ordered Ga0.6Al0.4P(010) surface (Cm, monoclinic), slab thickness = 5.7 Å / PBE (remark: doubtful: it includes the strain energy of another functional's geometry) / surface formation energy 0.8 J m-2
Pb4S3SnTe2(010) surface (I4mm, tetragonal), slab thickness = 12.5 Å / r2SCAN / E_vac − E_VBM 3.9 eV
BiIn2Sb(010) surface (P21/m, monoclinic), slab thickness = 4.8 Å / SevenNet-l3i5 (machine-learned potential) / surface formation energy 0.3 J m-2
As2Br2ScV (Pm, monoclinic), 2D form, layer count 1 / MACE-MPA-0+D3(BJ) (machine-learned potential) / cleaving energy 0.4 J m-2